Computed values

substitutional nitrogen impurity (N_O) in amorphous InGaZnO4 prepared by melt quenching at 270 K/ps, O site, original bond lengths Ga–O 1.83 Å, Zn–O 2.02 Å, In–O 2.14 and 2.21 Å | r²SCAN (remark: a learned potential made the glass; not checked against measurements, and a related check on crystals missed; a single hole may be bound too weakly; one site in one model) | charge-state transition level (+/0) under the CBM 1.25 eV | charge-state transition level (0/−) under the CBM 0.79 eV | charge-state transition level (+/0) referenced to the VBM 0.26 eV | charge-state transition level (0/−) referenced to the VBM 0.73 eV
rutile TiO2 with 2 Ga for Ti and 1 O vacancy in 8 formula units, lowest arrangement found, (101) film clamped to the lattice of SnO2, space group P1, the ideal rutile cell's axes, single domain at 0 K and fixed strain | GGA-PBEsol (remark: the same calculation in r2SCAN+rVV10 missed its lab check; for one orientation of the dopants; the cell is polar, so this may be a frozen ferroelectric's response; undoped rutile TiO2 comes out much too soft) | secant permittivity along the film normal between ±1 MV/cm 54.9 | out-of-plane induced polarization at 1 MV/cm (stiffer sense) 4.47 μC/cm2 | out-of-plane energy storage density at 1 MV/cm (stiffer polarity) 2.19 J/cm³
thermal Rh ALD (precursor: Rh(C2H4)2(acac), reactant: H2O2, substrate: Rh(111)), doses: 10 Pa for 2 s then 100 Pa for 10 s, with 5 s purges, acac: acetylacetonate | a mean-field microkinetic model on r²SCAN+rVV10//rev-vdW-DF2 (worse than guessing on published processes) (remark: this model missed its lab check; the model has no sink for the precursor's carbon, so any that stays limits growth; the slab's lower magnetic state isn't used; no growth of Rh, with solid C favoured; that may be false, as this functional puts deposition too far uphill; not yet steady) | net number of Rh atoms deposited per unit area per cycle at 100 °C 0.00 atoms/nm²
Si–O bond rupture in the Si(NH2)3-OSiH3 cluster model of silicon oxynitride on reaction with H2O in aqueous medium, extra explicit H2O: 3, medium: pure water, path: associative, not the lowest found | PBE0-D3(BJ)/SMD//B3LYP-D4 (remark: this method missed its lab check) | Δ‡G at 25 °C (greatest increase from the reactants or any preceding local minimum) 82.2 kJ/mol
a-SiO2 (4.1 OH/nm²), (benzene)(1,3-cyclohexadiene)ruthenium adsorbed on a full inhibitor layer of (dimethylamino)trimethylsilane (bound by SiMe3(NMe2) + H* → SiC3H9* + C2H7N; 2.8 per nm²), less one molecule per cell,, supercell area of 1.45 nm² | transition-state theory on rev-vdW-DF2//r²SCAN+rVV10 (remark: not checked against measurements; one patch of a glass that a learned potential made; the slab has a lower form; with estimated vibrations) | log10(k_des/s⁻¹) for molecular desorption at 150 °C 12.2
reaction NiCp(NO)(g) + 2 SiH4(g) → NiSi2(s) + 1/3 CpH(g) + 2/3 C2H2(g) + HCN(g) + CO(g) + 13/3 H2(g) | ωB97M(2) with measured sublimation enthalpies and rev-vdW-DF2's formation energy of the solid (remark: the same calculation in ωB97M-V missed its lab check) | 298 K reaction enthalpy -0.15 eV
Mo(110) (clean surface), reaction MoCp2H2 → MoH(C5H5)2* + H* (MoCp2H2 = bis(cyclopentadienyl)dihydridomolybdenum) at a full inhibitor layer of acetic acid (bound by AcOH → C2H3O* + O* + ½ H2; 3.9 per nm²), less one molecule per cell,, supercell area of 1.54 nm² | r²SCAN+rVV10 (remark: an unconfirmed saddle; the inhibitors move aside, over an unknown barrier) | min of the two reacting Mo-H distances at the TS 1.81 Å | longer of the two Mo-H distances involved in the reaction at the transition state 2.31 Å | distance between the two reacting molybdenum atoms at the transition state 3.08 Å
the bcc Mo(110) / Al-terminated θ-CuAl2(110) junction, listed from the bottom up, matched at 11:4 surface cells, strained by up to 2.6%, each crystal's close-packed rows turned from the last one's by 13° | r²SCAN + Landauer transport (remark: this method missed its lab check on sharp joins of pure metals; an idealized interface; may not be converged; a lower structure may exist) | specific resistance 2.20 fΩ m² | electron reflection coefficient R (mean), bottom Mo side incidence 72.6 % | mean electron reflection probability for incidence from the upper CuAl2 64.1 % | conductance per area from the Landauer formula 0.3110 ×10¹⁵ S/m²
Si(110), with one F on each top Si atom, etch step (*Si)SiF3 + HF(g) → *SiH + SiF4(g) (HF breaking the last Si-Si back bond; once the site has reacted with 2 F2), 1.25 nm² cell | HSE06-D3(BJ)//r²SCAN+rVV10 (remark: r2SCAN+rVV10 missed its lab check on barriers; a higher saddle may lie on the way; a lower path may exist) | Ea (from the adsorbed state) 1.91 eV | transition-state energy minus the sum of the isolated reactant energies 1.73 eV | overall energy barrier (largest increase from any state to a subsequent one, including desorption) 1.91 eV
interstitial molecular O2 in amorphous In-Ga-Zn-O with In:Ga:Zn of 2:1:3, charge -1, as a superoxide ion, with O bonded to Zn at 2.17 Å, In at 2.35 Å, and O bonded to Zn at 2.12 Å, Zn at 2.13 Å | r²SCAN (remark: a learned potential made the glass) | distance between the two bonded oxygen atoms 1.332 Å | highest harmonic vibrational frequency of the defect atoms (host fixed) 1096 cm-1 | avg. Bader charge per atom of that O -0.43 e
the reaction Ru(C2H5)Cp(CO)2* → Ru(C2H5)Cp(CO)* + CO* on Ru(0001) precovered with 5.0 C2H5 per nm², 1.59 nm² cell | optB88-vdW//rev-vdW-DF2 (remark: the same calculation in rev-vdW-DF2 missed its lab check on clean surfaces' barriers; the layer rearranges into a higher form than its reference, and a lower one may exist; the search may have missed a lower arrangement of the layer) | barrier height from the adsorbed reactant to the transition state 0.72 eV | saddle-point energy with respect to the gaseous reactant -0.65 eV
an O vacancy near the interface of Al2O3 on GaN(0001), 3.1 Å into the amorphous Al2O3 from interface 1, the Ga face, (0001), of GaN against Al2O3, at a site bonded to 3 Al | HSE (remark: one site in one model) | net spin polarization N↑ − N↓ in charge state 0 0.00 μ_B | minimum aluminum–aluminum separation across the vacancy in the 0 charge state 2.93 Å
wz-ZnO with a cation-site Cd concentration of 4.17%, σ = 0, Zn46Cd2O48 SQS (one configuration), homogeneous P reversal, wurtzite → h-BN-like → inverted wurtzite | HSE06 on r²SCAN+rVV10 geometries (remark: not checked against measurements) | polarisation switching barrier 131.0 meV per formula unit
reaction Si(CH3)(N(C(CH3)(NCH3))(CH3))* → SiN(C(CH3)(NCH3))(CH3)* + CH3* on Ir(111) | harmonic transition-state theory on r²SCAN+rVV10//rev-vdW-DF2 (remark: the same calculation in rev-vdW-DF2 missed its lab check on barriers) | log10 kf(200 °C) in s⁻¹ -3.8 | log10 kf(300 °C) in s⁻¹ -0.8 | log10 kf(400 °C) in s⁻¹ 1.3 | base-10 logarithm of the per-site reverse rate constant in s⁻¹ at 300 °C and unit coverages 4.3
diffusion of Cr along the fcc Au Σ5 (310)[001] symmetric tilt GB | GGA-PBEsol (remark: the same calculation in r2SCAN missed its lab check; may depend on the cell's width; metastable, as the host can rebuild around the defect) | interstitial or interstitialcy Cr defect energy, with the most stable Cr state there as zero 0.85 eV
reaction in water of the HF2⁻ anion with the silicon nitride model compound Si(OH)3-NHSi(OH)3 to break the Si–N bond, 3 additional explicit water molecules, 1 M etchant, associative mechanism | LC-ωPBE-D3(BJ)/SMD//B3LYP-D4 (remark: this method missed its lab check; the change with temperature is unreliable; ωB97M-V's Si-N barriers are far below those from measured etch rates) | log10(k_Eyring/s⁻¹) per bond at 80 °C with 1 mol/L etchant 3.6
W (space group Im-3m), interstitial N atom at a coherent twin interface on the (112) plane | RPBE on r²SCAN geometries (remark: not checked against measurements; may not be converged with the cell's size) | segregation energy for the most stable site in the planar fault, with negative values meaning binding -1.617 eV
reactant complex (RC) of the silylation RhCl(CO)2(g) + SiH2Cl2(g) → Rh(SiHCl2)(CO)2(g) + HCl(g), spin multiplicity 1 | PBE0-D3(BJ)//ωB97X-D3(BJ) (remark: not checked against measurements) | relative enthalpy ΔH at 298 K (isolated reactants taken as zero) -78.0 kJ/mol
wurtzite GaN alloyed with Sc at 50% of cation sites, with Sc filling contiguous (0001) planes in turn, Ga24Sc24N48 supercell, zero stress | GGA-PBEsol (remark: not checked against measurements) | low-frequency dielectric constant for E ⊥ c, clamped cell 12.02 | static dielectric constant along c at fixed strain 13.37
Hf2Si (space group I4/mcm), vacant Hf site (VHf) | r²SCAN (remark: this method missed its lab check on diffusion in compounds) | effective formation energy at 300 °C and exact stoichiometry 4.04 eV
In-Ga-O in the amorphous phase (In:Ga at. ratio 1:2), O atom (bonded to 3 In; to 3 In and 1 Ga without the defect; 2.98 Å from the defect) at an O vacancy holding two H (charge +2; as one H on metal and a hydroxyl; the missing O was bonded to 1 In and 2 Ga; nearest metals Ga at 1.8 Å, In at 2.1 Å, Ga at 2.2 Å, In at 3.3 Å and Ga at 3.6 Å) | r²SCAN (remark: such values missed their lab check; a learned potential made the glass; the structure isn't a minimum in HSE06) | C_Q(¹⁷O) -2.39 MHz | asymmetry parameter η of the electric field gradient tensor 0.47
amorphous SiCN:H dielectric whose H atomic fraction is 39% (represented by Si36N22C28H54), reaction Si-H + H2O → Si-OH + H2 of one molecule with one Si-H bond, for a single site chosen for its low-energy transition state, bond length 1.5 Å, the Si under attack bound to 1 H, 1 N and 2 C and the departing H to 1 Si | r²SCAN+rVV10 (remark: the glass is a bond-switching model) | computed zone-center band gap of the bare supercell before adding the molecule 3.94 eV | computed Γ–Γ gap of the periodic cell at the reactant-complex geometry 3.93 eV | computed Eg(Γ) at the transition state 3.94 eV | computed Γ-point band gap of the product supercell 3.93 eV
4H-SiC (space group P63mc), substitutional Cl on the C site (ClC), at a hexagonal (h) C lattice site, total spin moment 0 μB in the +3 charge state and 1 μB in the +2 charge state, a metastable rather than ground state in the +3 charge state | DD-r²SCAN (remark: such values missed their lab check) | energy released on relaxing charge state +3 from the equilibrium geometry of charge state +2 to its own 0.70 eV | Huang–Rhys factor S for relaxation in charge state +3 from the geometry of charge state +2 13 | effective vibrational energy ħΩ of the charge +3 state along the +3/+2 configuration coordinate 52 meV | energy released on relaxing charge state +2 from the equilibrium geometry of charge state +3 to its own 0.45 eV | Huang–Rhys factor S for relaxation in charge state +2 from the geometry of charge state +3 8.1 | effective vibrational energy ħΩ of the charge +2 state along the +3/+2 configuration coordinate 49 meV
gas-phase reaction Se(OtBu)2 + H2O → Se(OH)(OtBu) + tBuOH | CCSD(T)//PBE0-D3(BJ) (remark: not checked against measurements) | reaction enthalpy change, ΔH_rxn (298 K) 19.7 kJ/mol
S in place of one Si atom in the top plane of the Ni/Si-terminated NiSi(111) surface, axes b < a < c | rev-vdW-DF2 (remark: this method missed its lab check on pure metals) | energy to replace one silicon atom with sulfur, using gaseous H2S minus H2 as the source and solid silicon as the sink -0.72 eV | energy change on moving the impurity to this site from an equivalent site 4.9 Å below the surface -1.54 eV
t-phase Hf0.5Zr0.5O2 (P42/nmc) with 6.25% Zn (cation-site basis) and 3.12% compensating O vacancies (O-site basis), σ = 0, single SQS configuration, Hf15Zr15Zn2O62 | r²SCAN+rVV10 | average effective coordination number of O 3.4 | average length of bonds to O 2.138 Å
the aqueous equilibrium [TaF4(OH)2]⁻ ⇌ [TaOF4(OH)]²⁻ + H⁺ | ωB97M-V/SMD//B3LYP-D4 with 12 explicit outer waters plus a DLPNO-CCSD(T) correction found without them (remark: the same calculation in ωB97M-V/SMD missed its lab check; the method's mean absolute error on like measurements is 1.9 log units) | pKa value at 25 °C 2.8
step in which adsorbed Co(CH2CHCH2) and adsorbed O react to give adsorbed Co(CH2CHCH) and adsorbed OH on Co(0001) | optB88-vdW//rev-vdW-DF2 (remark: the same calculation in rev-vdW-DF2 missed its lab check) | energy barrier measured from the isolated adsorbed reactants 1.20 eV
Nb2B3 (space group Cmcm), r2SCAN structure, axes c < a < b | HSE | areal ballistic conductance for transport normal to the (001) plane 0.799 ×10¹⁵ S/m² | areal ballistic conductance for transport normal to the (100) plane 0.707 ×10¹⁵ S/m² | areal ballistic conductance for transport normal to the (010) plane 0.548 ×10¹⁵ S/m² | areal ballistic conductance for transport normal to the (110) plane 0.704 ×10¹⁵ S/m² | areal ballistic conductance for transport normal to the (101) plane 0.727 ×10¹⁵ S/m² | areal ballistic conductance for transport normal to the (011) plane 0.795 ×10¹⁵ S/m²
amorphous Ga2O3, Ga atom (neighbours O at 1.85, 1.87, 1.95 and 1.96 Å; H at 2.00 Å; nearest metal Ga at 3.12 Å; 1.83 Å from the defect) at an O vacancy holding one H (charge 0; as H on metal; the missing O was bonded to 3 Ga; nearest metals Ga at 1.8 Å, Ga at 2.0 Å, Ga at 2.6 Å, Ga at 2.7 Å and Ga at 3.0 Å) | r²SCAN (remark: a learned potential made the glass; it may ionize in a larger cell; this form is never the stable one in HSE06) | site-projected s spin magnetisation (PAW sphere) 0.015 electrons | p component of the local spin magnetization in the PAW sphere 0.008 electrons | d spin density integrated over the atom's PAW sphere 0.001 electrons
aqueous complex formation ([Cd(H2O)7]^2+ + C2H7NO = [Cd(C2H7NO)(H2O)4]^2+ + 3 H2O), ligand, in any protonation state: ethanolamine | PBE0-D3(BJ)/SMD//B3LYP-D4 with 12 explicit outer waters (remark: the same calculation in ωB97M-V/SMD missed its lab check; the method's mean absolute error on like measurements is 2.2 log units) | log10 of the complex formation constant at 25 °C 7.9
gas-phase DI channel e⁻ + AsO2I → 2e⁻ + AsOI⁺ + O | CCSD(T)//ωB97X-D3(BJ) (remark: not checked against measurements) | thermochemical threshold Eth(0 K) 12.57 eV